Simulation summary

Compound  Symmetry  System  Functional  Atomic volume [Å^3/atom]
antiperovskite Sr3SnO  Pm-3m, #221  -  PET-MAD-S 1.6 (machine-learned potential)  27.4
In4N3P  Cc, #9  -  PET-MAD-S 1.6 (machine-learned potential)  17.7
TiZnGa  P6_3/mmc, #194  -  r²SCAN  15.1
SrMg3PbN4  P1, #1  ordering with Cm symmetry, 46% of pairs unlike  r²SCAN  14.6
Co2FeAl  Fm-3m, #225  (110) biaxial strain, ε = +0.8%  PET-OMat-S (machine-learned potential)  11.6
Li2TlGaSe4  Fmm2, #42  -  PET-OMAD-S (machine-learned potential)  24.6
TlSe-type In0.5Ga0.5Se  -  uniaxially strained by +1.6% along [110]  LDA  24.0
Cd6Se5Te  P-3m1, #164  -  r²SCAN  23.9
Pd2Ni3In2  C2/m, #12  -  r²SCAN  14.4
ordered Co2Si0.5Ge0.5  Pmc2_1, #26  -  GGA-PBEsol  10.7
Fe4PtPd  F-43m  -  MACE-MPA-0 (machine-learned potential)  13.1
Mg2Zn5S7  R3m, #160  -  GGA-PBEsol  20.1
Hf3Co2Ag3  P-62m, #189  -  GGA-PBEsol  16.5
YCu2Sn2  P4/nmm  -  r²SCAN  20.2
NbPt3S4Se4  P3m1, #156  pressurized to 1 GPa  r2SCAN+D3(BJ)  19.9
CoPt3Ni2Ti3  Imm2  -  r²SCAN  14.7